First-principles data

Crystal & Space group & Case & Theory & Remark & ΔE$_{rxn}$ per atom removed (overall reaction) [eV] \\
\hline
fluorinated anatase TiO$_{2}$(101) with an F coverage of 10.3 nm⁻² & - & reaction Ti* + 4 F* + 2 NH3(g) → Ti vacancy + TiF4(NH3)2(g) at a top Ti atom (originally bonded to 4 O and 2 F), 1.16 nm² supercell & HSE06-D3(BJ)//r2SCAN+rVV10 & not checked against measurements & 2.20 \\
bare α-Al2O3(0001) & - & reaction Al* + 3 iPrOH(g) → Al vacancy holding 3 H + Al(OiPr)3(g) at a top Al atom (originally bonded to 3 O), 1.37 nm² cell & HSE06-D3(BJ)//r2SCAN+rVV10 & r2SCAN+rVV10 missed its lab check on which materials etch & -0.26 \\
bulk Fe & Im-3m & etch reaction Fe(s) + CH3COOH(g) → Fe(CH3COO)(g) + 0.5 H2(g) & RPBE//r2SCAN+rVV10 & only r2SCAN+rVV10 has a lab check's verdict & 3.28 \\
crystalline CuCl & F-43m & etch reaction CuCl(s) + H2(g) → CuH(g) + HCl(g) & ωB97M-V//r2SCAN+rVV10 & only r2SCAN+rVV10 has a lab check's verdict & 3.40 \\
fluorinated rutile SnO$_{2}$(110) slab with 9.3 surface F per nm² & - & reaction Sn* + 4 F* + SiBr4(g) → Sn vacancy + SnF3Br(g) + SiFBr3(g) at a top Sn atom (originally bonded to 5 O and 1 F), 1.29 nm² supercell & r2SCAN+rVV10 & this method missed its lab check on which materials etch; sensitive to the slab's thickness & 4.79 \\
fluorine-terminated m-HfO$_{2}$($\bar{1}$11) with a F surface density of 18.3 nm⁻² & - & reaction Hf* + 4 F* + 2 HCl(g) → Hf vacancy + HfF2Cl2(g) + 2 HF(g) at a top Hf atom (originally bonded to 6 F; already out on the surface, 6.3 Å from its lattice site), rebuilt surface geometry, in-plane cell area 1.31 nm² & RPBE//r2SCAN+rVV10 & r2SCAN+rVV10 missed its lab check on which materials etch; the surface has many rebuilt forms, and lower ones may exist; the surface is metastable, as it has a lower form & 1.33 \\
ZrF$_{4}$ in amorphous form & - & reaction Zr* + 4 F* + 2 H2(g) → Zr vacancy + ZrH2F2(g) + 2 HF(g) at a top Zr atom (originally bonded to 6 F), 1.39 nm² supercell & RPBE//r2SCAN+rVV10 & r2SCAN+rVV10 missed its lab check on which materials etch; one site of one small amorphous model & 5.68 \\
β-PbF2(111) & - & reaction Pb* + 2 F* + 2 HNMe2(g) → Pb vacancy + Pb(NMe2)2(g) + 2 HF(g) at a top Pb atom (originally bonded to 7 F), 1.35 nm² cell & RPBE//r2SCAN+rVV10 & r2SCAN+rVV10 missed its lab check on which materials etch; may include a rearrangement of the surface; the vacancy's form may be peculiar to r2SCAN+rVV10 & 4.91 \\
(10$\bar{1}$0) facet of LaCl$_{3}$ & - & reaction La* + 3 Cl* + 3 H2O(g) → La vacancy + La(OH)3(g) + 3 HCl(g) at a top La atom (originally bonded to 8 Cl), 1.96 nm² supercell & HSE06-D3(BJ)//r2SCAN+rVV10 & r2SCAN+rVV10 missed its lab check on which materials etch & 7.24 \\
crystalline MnCl$_{2}$ & R-3m & etch reaction MnCl2(s) + 2 H(Me2amd)(g) → Mn(Me2amd)2(g) + 2 HCl(g) (Me2amd = N,N'-dimethylacetamidinate) & ωB97M-V//r2SCAN+rVV10 & only r2SCAN+rVV10 has a lab check's verdict & 3.51 \\
crystalline LaF$_{3}$ & P-3c1 & etch reaction LaF3(s) + Htfac(g) → LaF2(tfac)(g) + HF(g) (tfac = trifluoroacetylacetonate) & HSE06-D3(BJ)//r2SCAN+rVV10 & only r2SCAN+rVV10 has a lab check's verdict & 3.91 \\
5-fold site on the ScF$_{3}$(100) surface & - & reaction Sc* + 3 F* + 2 C2H6(g) → Sc vacancy + ScF(C2H5)2(g) + 2 HF(g) at a top Sc atom (originally bonded to 5 F), 1.62 nm² supercell & r2SCAN+rVV10 & this method missed its lab check on which materials etch; includes a rearrangement of the surface; the vacancy's form may be peculiar to r2SCAN+rVV10 & 10.66 \\
(101) facet of ZnF$_{2}$ & - & reaction Zn* + 2 F* + 2 Sn(acac)2(g) → Zn vacancy + Zn(acac)2(g) + 2 SnF(acac)(g) at a top Zn atom (originally bonded to 5 F), 1.32 nm² supercell & r2SCAN+rVV10 & this method missed its lab check on which materials etch & 2.16 \\
chlorinated m-HfO$_{2}$($\bar{1}$11) with 9.2 Cl/nm² & - & reaction Hf* + 4 Cl* + dmpe(g) → Hf vacancy + HfCl4(dmpe)(g) (dmpe = 1,2-bis(dimethylphosphino)ethane) at a top Hf atom (originally bonded to 4 O and 3 Cl), 1.31 nm² supercell & RPBE//r2SCAN+rVV10 & not checked against measurements; includes the strain of a crowded layer; may include a rearrangement of the surface & -3.43 \\
CdF2(111) & - & reaction Cd* + 2 F* + HBr(g) → Cd vacancy + CdFBr(g) + HF(g) at a top Cd atom (originally bonded to 7 F), 1.50 nm² cell & r2SCAN+rVV10 & this method missed its lab check on which materials etch & 3.69 \\
($\bar{1}$11) facet of HfF$_{4}$ & - & reaction Hf* + 4 F* + 2 Zn(C2H5)2(g) → Hf vacancy + HfF2(C2H5)2(g) + 2 ZnF(C2H5)(g) at a top Hf atom (originally bonded to 6 F), 1.78 nm² supercell & rev-vdW-DF2//r2SCAN+rVV10 & r2SCAN+rVV10 missed its lab check on which materials etch & 4.53 \\
crystalline SnF$_{4}$ & I4/mmm & etch reaction SnF4(s) + 3 HNMe2(g) → SnF(NMe2)3(g) + 3 HF(g) & ωB97M-V//r2SCAN+rVV10 & only r2SCAN+rVV10 has a lab check's verdict & 3.35 \\
six-coordinate site of α-AlF$_{3}$(01$\bar{1}$2) & - & reaction Al* + 3 F* + 2 SiBr4(g) → Al vacancy + AlFBr2(g) + 2 SiFBr3(g) at a top Al atom (originally bonded to 6 F), 1.92 nm² supercell & r2SCAN+rVV10 & this method missed its lab check on which materials etch & 5.10 \\
amorphous HfF4 & - & reaction Hf* + 4 F* + 4 SiH4(g) → Hf vacancy + HfH4(g) + 4 SiH3F(g) at a top Hf atom (originally bonded to 6 F), 1.39 nm² cell & r2SCAN+rVV10 & this method missed its lab check on which materials etch; one site of one small amorphous model & 7.99 \\
crystalline GaF$_{3}$ & R-3c & etch reaction GaF3(s) + DME(g) → GaF3(DME)(g) (DME = 1,2-dimethoxyethane) & r2SCAN+rVV10 & - & 1.33 \\
crystalline PdCl$_{2}$ & Pnnm & etch reaction PdCl2(s) + 2 H2(g) → PdH2(g) + 2 HCl(g) & r2SCAN+rVV10 & - & 3.41 \\
clean MgO(100) surface & - & reaction Mg* + 2 HCl(g) + N2H4(g) → Mg vacancy holding 2 H + MgCl2(N2H4)(g) at a top Mg atom (originally bonded to 5 O), 1.41 nm² supercell & HSE06-D3(BJ)//r2SCAN+rVV10 & not checked against measurements & -0.08 \\
crystalline LiF & Fm-3m & etch reaction LiF(s) + Hacnac(g) → Li(acnac)(g) + HF(g) (acnac = 4-iminopent-2-en-2-olate) & ωB97M-V//r2SCAN+rVV10 & only r2SCAN+rVV10 has a lab check's verdict & 2.61 \\
bulk AgCl & Fm-3m & etch reaction AgCl(s) + TMEDA(g) → AgCl(TMEDA)(g) (TMEDA = tetramethylethylenediamine) & r2SCAN+rVV10 & - & 0.74 \\
(01$\bar{1}$2) facet of InF$_{3}$ & - & reaction In* + 3 F* + 2 THF(g) → In vacancy + InF3(THF)2(g) at a top In atom (originally bonded to 6 F), 1.17 nm² supercell & ωB97M-V//r2SCAN+rVV10 & not checked against measurements & 2.51 \\
(110) facet of MgF$_{2}$ & - & reaction Mg* + 2 F* + C2H6(g) → Mg vacancy + MgF(C2H5)(g) + HF(g) at a top Mg atom (originally bonded to 5 F), 1.58 nm² supercell & ωB97M-V//r2SCAN+rVV10 & r2SCAN+rVV10 missed its lab check on which materials etch & 8.08 \\
HfOF$_{2}$ in amorphous form & - & reaction Hf* + 4 F* + pyridine(g) → Hf vacancy + HfF4(py)(g) (py = pyridine) at a top Hf atom (originally bonded to 6 F), 1.39 nm² supercell & HSE06-D3(BJ)//r2SCAN+rVV10 & not checked against measurements; one site of one small amorphous model & 1.42 \\
clean GeO$_{2}$(110) (rutile) & - & reaction Ge* + 4 Hacac(g) → Ge vacancy holding 4 H + Ge(acac)4(g) at a top Ge atom (originally bonded to 5 O), 1.43 nm² supercell & ωB97M-V//r2SCAN+rVV10 & r2SCAN+rVV10 missed its lab check on which materials etch; sensitive to the slab's thickness & -1.29 \\
CuCl2(001) & - & reaction Cu* + 2 Cl* + 2 iPrOH(g) → Cu vacancy + Cu(OiPr)2(g) + 2 HCl(g) at a top Cu atom (originally bonded to 4 Cl), 1.67 nm² cell & rev-vdW-DF2//r2SCAN+rVV10 & r2SCAN+rVV10 missed its lab check on which materials etch; a lower magnetic state may exist; its electronic state is in doubt & 3.94 \\
(010) facet of YF$_{3}$ & - & reaction Y* + 3 F* + HBr(g) → Y vacancy + YF2Br(g) + HF(g) at a top Y atom (originally bonded to 8 F), 1.66 nm² supercell & r2SCAN+rVV10 & this method missed its lab check on which materials etch & 6.50 \\
NiCl$_{2}$ (10$\bar{1}$4) with one NiCl$_{2}$ unit added & - & reaction Ni* + 2 Cl* + H(Me2amd)(g) → NiCl(Me2amd)(g) + HCl(g) (Me2amd = N,N'-dimethylacetamidinate) at the added Ni atom (originally bonded to 4 Cl), 1.44 nm² supercell & HSE06-D3(BJ)//r2SCAN+rVV10 & r2SCAN+rVV10 missed its lab check on which materials etch & 1.58 \\
bulk Fe2O3 & R-3c & etch reaction 1/2 Fe2O3(s) + 3 CH3OH(g) → Fe(OCH3)3(g) + 1.5 H2O(g) & HSE06-D3(BJ)//r2SCAN+rVV10 & only r2SCAN+rVV10 has a lab check's verdict & 1.96 \\